Computed values

Si<sub>3</sub>H<sub>8</sub>(ads) → SiH<sub>3</sub>SiH<sub>2</sub>(ads) + SiH<sub>3</sub>(ads) on the Si-terminated (10-12) surface of NbSi<sub>2</sub> at a CH<sub>3</sub> precoverage of 7.8 nm⁻², surface cell area 1.53 nm² by harmonic transition-state theory on rev-vdW-DF2 (remark: this method missed its lab check on clean surfaces' barriers; the surface itself rearranges; the layer rearranges into a higher form than its reference, and a lower one may exist; the saddle has no imaginary mode on a rigid slab; may include a further rebuilding of the surface; further bonds break past the saddle) → log10 of the reverse rate coefficient in s⁻¹ per surface site at 300 °C, for unit coverages of the reacting species -1.1
Si<sub>2</sub>H<sub>6</sub>* dissociating into SiH<sub>3</sub>SiH<sub>2</sub>* and H* on Ru/Si-terminated RuSi (CsCl type) (110) precovered with 2.1 trimethylenemethane per square nanometre, 0.97 nm² cell, tmm: trimethylenemethane by harmonic transition-state theory on RPBE//rev-vdW-DF2 (remark: a bond is so stretched that an adsorbate may be little more than its pieces) → log10 of the reverse rate coefficient in s⁻¹ per surface site at 300 °C, for unit coverages of the reacting species 6.3
reaction Si3H8* → SiH3SiHSiH3* + H* on Si-terminated CoSi2(111) precovered with 2.7 Me-amd per nm², 1.49 nm² cell, Me-amd: N,N'-dimethylacetamidinate by harmonic transition-state theory on optB88-vdW//rev-vdW-DF2 (remark: the same calculation in rev-vdW-DF2 missed its lab check on clean surfaces' barriers; the layer rearranges into a lower form than its reference; the layer has a lower arrangement that the search missed; the surface itself rearranges; the layer rearranges into a higher form than its reference, and a lower one may exist) → log10 of the reverse rate coefficient in s⁻¹ per surface site at 300 °C, for unit coverages of the reacting species 8.1
elementary step Al(CH<sub>3</sub>)<sub>3</sub>* ⟶ Al(CH<sub>3</sub>)<sub>2</sub>* + CH<sub>3</sub>* on RuAl(100) (Al termination) precovered with 6.5 CH<sub>3</sub>/nm², surface cell area 1.07 nm² by harmonic transition-state theory on RPBE//rev-vdW-DF2 (remark: the layer rearranges into a higher form than its reference, and a lower one may exist; an adsorbed state may be short-lived; only an estimate, as no saddle converged) → log10 of the reverse rate coefficient in s⁻¹ per surface site at 300 °C, for unit coverages of the reacting species 6.2
HI* dissociation into H* and I* on O-precovered, Si-terminated tetragonal WSi<sub>2</sub>(112) (14.5 O/nm²), surface cell area 1.24 nm² by harmonic transition-state theory on r2SCAN+rVV10//rev-vdW-DF2 (remark: the same calculation in rev-vdW-DF2 missed its lab check on clean surfaces' barriers; the surface itself rearranges; the layer rearranges into a lower form than its reference; the layer has a lower arrangement that the search missed; the barrier may be too high, as the path starts above the reactants' lowest state; the layer rearranges into a higher form than its reference, and a lower one may exist; may include a further rebuilding of the surface) → log10 of the reverse rate coefficient in s⁻¹ per surface site at 300 °C, for unit coverages of the reacting species -13.1
H<sub>2</sub>* → 2 H* on O-precovered Ir(211) (9.1 O/nm²), surface cell area 1.09 nm² by harmonic transition-state theory on optB88-vdW//rev-vdW-DF2 (remark: the same calculation in rev-vdW-DF2 missed its lab check on clean surfaces' barriers; the layer rearranges into a lower form than its reference; the layer has a lower arrangement that the search missed; the search may have missed a lower arrangement of the layer; the saddle is mainly another motion than the bond's breaking) → log10 of the reverse rate coefficient in s⁻¹ per surface site at 300 °C, for unit coverages of the reacting species 8.8
SiH<sub>2</sub>Cl<sub>2</sub>* → SiH<sub>2</sub>Cl* + Cl* on Ni/Si-terminated NiSi(111) with 1.9 Me-amd per nm², 1.54 nm² cell, Me-amd: N,N'-dimethylacetamidinate by harmonic transition-state theory on optB88-vdW//rev-vdW-DF2 (remark: the same calculation in rev-vdW-DF2 missed its lab check on clean surfaces' barriers; the layer rearranges into a higher form than its reference, and a lower one may exist; the search may have missed a lower arrangement of the layer; getting through the layer probably has a higher barrier; an earlier saddle may be higher) → log10 of the reverse rate coefficient in s⁻¹ per surface site at 300 °C, for unit coverages of the reacting species 3.4
hydrogen abstraction from N<sub>2</sub>H<sub>4</sub>* by acac*, yielding NH<sub>2</sub>NH* and Hacac*, on Rh(100), Hacac: acetylacetone (enol), acac: acetylacetonate by harmonic transition-state theory on r2SCAN+rVV10//rev-vdW-DF2 (remark: the same calculation in rev-vdW-DF2 missed its lab check on barriers) → log10 of the reverse rate coefficient in s⁻¹ per surface site at 300 °C, for unit coverages of the reacting species 5.8
surface reaction MoO<sub>2</sub>(CH<sub>3</sub>)I* + H* ⟶ MoO<sub>2</sub>I* + CH<sub>4</sub>* on the Mo(111) slab by harmonic transition-state theory on optB88-vdW//rev-vdW-DF2 (remark: the same calculation in rev-vdW-DF2 missed its lab check on barriers; a pose with a barely broken bond is lower) → log10 of the reverse rate coefficient in s⁻¹ per surface site at 300 °C, for unit coverages of the reacting species 4.1
HCOOH* → COOH* + H* step on the (10-15) facet of Ru precovered with 0.6 p-cymene per nm², 1.69 nm² cell, cymene: p-cymene by harmonic transition-state theory on optB88-vdW//rev-vdW-DF2 (remark: the same calculation in rev-vdW-DF2 missed its lab check on clean surfaces' barriers; the search may have missed a lower arrangement of the layer) → log10 of the reverse rate coefficient in s⁻¹ per surface site at 300 °C, for unit coverages of the reacting species 4.0
the reaction HI* → H* + I* on Al/Rh-terminated RhAl(110) precovered with 4.9 I per nm², 1.01 nm² cell by harmonic transition-state theory on rev-vdW-DF2 (remark: this method missed its lab check on clean surfaces' barriers; a lower path, on which other bonds change too, may exist) → log10 of the reverse rate coefficient in s⁻¹ per surface site at 300 °C, for unit coverages of the reacting species 1.3, log10 γ (reaction probability per gas-phase collision with the surface, no blocking by the layer, 300 °C) -2.3
the reaction Co(iPr-dad)2* → Co(iPr-dad)* + iPr-dad* on Co/Si-terminated CoSi(100) precovered with 15.4 Si per nm², 1.56 nm² cell, iPr-dad: 1,4-diisopropyl-1,4-diazabutadiene by harmonic transition-state theory on RPBE//rev-vdW-DF2 (remark: the surface itself rearranges; the layer rearranges into a higher form than its reference, and a lower one may exist; an adsorbed state may be short-lived; the barrier may be far too high, as the path may not begin at the reactant's lowest pose; the layer is metastable; only an estimate, as no saddle converged) → log10 of the reverse rate coefficient in s⁻¹ per surface site at 300 °C, for unit coverages of the reacting species -20.4
SiH<sub>2</sub>Cl<sub>2</sub>* dissociation to SiHCl<sub>2</sub>* and H* on CH<sub>3</sub>CH(CH<sub>3</sub>)O-precovered (4.4 nm⁻²), Si-terminated C54-TiSi<sub>2</sub>(111), surface cell area 1.36 nm² by harmonic transition-state theory on optB88-vdW//rev-vdW-DF2 (remark: the same calculation in rev-vdW-DF2 missed its lab check on clean surfaces' barriers; the surface itself rearranges; the layer rearranges into a higher form than its reference, and a lower one may exist; an adsorbed state may be short-lived; the layer has a lower arrangement that the search missed; counts from the reactant's rearranged layer; the top may be too high, as its layer is in a higher form than the reactant's; the search may have missed a lower arrangement of the layer; getting through the layer probably has a higher barrier) → log10 of the reverse rate coefficient in s⁻¹ per surface site at 300 °C, for unit coverages of the reacting species 6.1
the reaction Si2H6* → 2 SiH3* on Si-terminated tetragonal MoSi2(112) precovered with 1.8 C6H6 per nm², 1.65 nm² cell by harmonic transition-state theory on optB88-vdW//rev-vdW-DF2 (remark: the same calculation in rev-vdW-DF2 missed its lab check on clean surfaces' barriers; an adsorbed state may be short-lived) → log10 of the reverse rate coefficient in s⁻¹ per surface site at 300 °C, for unit coverages of the reacting species -3.4
Al(CH<sub>3</sub>)<sub>3</sub>F* + PtF<sub>5</sub>* → Al(CH<sub>3</sub>)<sub>2</sub>F* + Pt(CH<sub>3</sub>)F<sub>5</sub>* on Pt(111) by harmonic transition-state theory on rev-vdW-DF2 (remark: this method missed its lab check on barriers; a bond is so stretched that an adsorbate may be little more than its pieces; only an estimate, as no saddle converged) → log10 of the reverse rate coefficient in s⁻¹ per surface site at 300 °C, for unit coverages of the reacting species -3.4
dissociation of adsorbed SiH<sub>3</sub>CH<sub>3</sub> into adsorbed SiH<sub>2</sub>CH<sub>3</sub> and H on the C-covered, Si-terminated Mo<sub>3</sub>Si(110) surface (11.1 C nm⁻²), surface cell area 1.35 nm² by harmonic transition-state theory on optB88-vdW//rev-vdW-DF2 (remark: the same calculation in rev-vdW-DF2 missed its lab check on clean surfaces' barriers; the surface itself rearranges; the layer rearranges into a lower form than its reference; the layer has a lower arrangement that the search missed; counts from the reactant's rearranged layer; may include a further rebuilding of the surface) → log10 of the reverse rate coefficient in s⁻¹ per surface site at 300 °C, for unit coverages of the reacting species 1.5